Computed values

Cl-loss channel forming TiCl2(NC4H8)⁻ in DEA to gaseous TiCl3(NC4H8), ligand: pyrrolidino by PBE0-D3(BJ)//ωB97X-D3(BJ) (remark: not checked against measurements) → 0 K thermochemical limit for the reaction 2.92 eV
gas-phase ion-pair formation e⁻ + TiCl4(NCMe) → TiCl3(NCMe)⁺ + Cl⁻ + e⁻, NCMe: acetonitrile by PBE0-D3(BJ)//ωB97X-D3(BJ) (remark: not checked against measurements) → 0 K thermochemical limit for the reaction 6.63 eV